Task: estimate the hybrid DFT (HSE06) result for Ga3AlN4 [Amm2].
Answer: ρ 5.220 g cm⁻³, average nearest-neighbour interatomic distance 1.903 Å, cell parameter a 3.162 Å, lattice parameter b 7.717 Å, unit cell dimension c 7.619 Å and average distance from Ga to its 4 nearest neighbors 1.945 Å

Q: What does TASK give for GaSc5N6 [P2/m]?
A: The computed band gap E_g is 1.15 eV.

Task: estimate the HISS result for LaYBi [Fmmm].
Answer: density of states N(E) averaged over approximately E_F ± 0.4 eV 0.726 states/eV per atom

Task: estimate the MACE-MPA-0+D3(BJ) (machine-learned potential) result for In3Zn3AsP2Te3 [Cm].
Answer: volume per atom 27.5 Å^3/atom